DFT results

compound & space group & theory & dip position in the reflection spectrum [nm] & R at the reflectance dip [%] \\
\hline
cubic inverse Heusler Mn$_{2}$RhGa & - & r2SCAN & 550 & 42 \\
MgGaSn$_{2}$ & No. 65 & r2SCAN & 470 & 80 \\
Y2SnAs & R-3m & r2SCAN+rVV10 & 610 & 37 \\
La$_{2}$Pd$_{2}$SiP & No. 187 & r2SCAN & 540 & 32 \\
Ca$_{2}$Cu$_{4}$ZnGe$_{3}$ & No. 115 & r2SCAN & 400 & 36 \\
MgTi$_{2}$Ni$_{2}$ & No. 127 & r2SCAN & 410 & 48 \\
Sc4PdCu2Zn & R-3m & r2SCAN & 430 & 32 \\
Sr3Au4Zn2Al2 & P-3m1 & r2SCAN & 530 & 54 \\
Mg3RhIn3 & P63/mmc & r2SCAN & 570 & 63 \\
BaRh2Bi2 & P21/m & r2SCAN+rVV10 & 390 & 30 \\
BaNi$_{2}$N$_{4}$ & No. 65 & r2SCAN & 450 & 31 \\
MoFe5 & F-43m & r2SCAN & 460 & 53 \\